First-principles data

Within r2SCAN, rhombohedral Zr3O2 (#167) is found to have a mean Bader charge (Zr) of 0.98 e and a mean Bader charge (O) of -1.48 e.
orthorhombic Pr3Ni4Ge4 (#71) was studied in r2SCAN, where its shear modulus equals 44.1 GPa, its Young's modulus equals 116 GPa, its Poisson ratio equals 0.32, its density equals 7.61 g/cm³, its hydrostatic bulk modulus equals 108 GPa and its universal anisotropy index equals 0.14.
Within r2SCAN, cubic Ca3Mn4Si4 (#217) is found to have an energy of formation of -0.4 eV per atom.
orthorhombic Sc2InAl2 (#65) was studied in r2SCAN, where its volume equals 20 Å³ per atom.